Computed values

According to B3LYP-D4/C-PCM with no outer waters, the aqueous [Zn(C6H18N4)(H2O)2]²⁺ ion (distorted octahedral, singlet, ligand bound by 4 amine N; ligand, in any protonation state: triethylenetetramine) has a shortest bond length from Zn to the ligand's amine N of 2.122 Å, a longest bond length from Zn to the ligand's amine N of 2.177 Å, a d_min(Zn–OH2) of 2.252 Å and a largest Zn–O_w bond distance of 2.352 Å.

According to B3LYP-D4/C-PCM with no outer waters, aqueous [Zn(C4H13N3)(H2O)3]²⁺ (octahedral, singlet, ligand bound by 3 amine N; ligand, in any protonation state: diethylenetriamine) has a shortest bond length from Zn to the ligand's amine N of 2.130 Å, a longest bond length from Zn to the ligand's amine N of 2.159 Å, a d_min(Zn–OH2) of 2.165 Å and a largest Zn–O_w bond distance of 2.302 Å.